DFT results

Q: What does optB88-vdW give for Se-site As in a sheet of niobium(IV) selenide (NbSe₂) (doped with 3.12% arsenic) (remark: doubtful: the cells may differ in a second way, such as a distortion that only some of them made, so their differences needn't come from the stated change)?
A: The electronic DOS in a window of about ±0.4 eV centered on the Fermi energy is 0.673 states/eV per atom.

Q: What does DFT (LDA) give for the (100) facet of o-hafnium dioxide (Pca2₁, #29) (thickness t = 7.9 Å)?
A: The electron affinity is 3.40 eV.
In the lab, HfO2 (phase not stated) shows an electron affinity of 2.5 eV.

Q: What does HSE06@PBE give for Ga₃AsP₂ (Cmc2₁, #36)?
A: The calculated VBM–CBM gap is 1.91 eV.

Task: estimate the PET-MAD-S 1.6 (machine-learned potential) result for CuGaSSe (P3m1, #156) (remark: without LO-TO splitting).
Answer: highest optical phonon frequency at Γ 312 1/cm